First-principles data

Q: What does r²SCAN+rVV10 give for orthorhombic Ag₂SeO₄ (011) on top of cubic GaSb (110)?
A: The work of separation per unit area is 0.985 J m-2, the smallest cross-interface atomic separation is 1.96 Å and the dipole-induced potential shift at the interface is 0.485 eV.

Q: What does r²SCAN+rVV10 give for rhombohedral Bi₃Se₄ (0001) on top of cubic V₃Sb (111)?
A: The work of separation per unit area is 2.84 J m-2, the smallest cross-interface atomic separation is 2.37 Å and the ΔΦ (Bi₃Se₄ relative to V₃Sb) is 1.18 eV.